DFT results

One impact of a neutral 25 eV Ar atom on Si(100)-(2×1), with one H on each dimer atom, after adding 2.5 HCl per nm² (incident along the normal, on a line that passes 0.89 Å from H 0.8 Å below the top and 0.40 Å from Si 2.1 Å below the top, slab at 0 K) was studied in r2SCAN molecular dynamics (remark: not checked against measurements; one trajectory, not a mean), where its kinetic energy of the reflected Ar equals 0.96 eV, its share of its energy that the reflected Ar keeps equals 3.8 %, its exit angle of the reflected Ar (from the normal) equals 14 degrees and its scattering angle of the reflected Ar (from its incident direction) equals 166 degrees.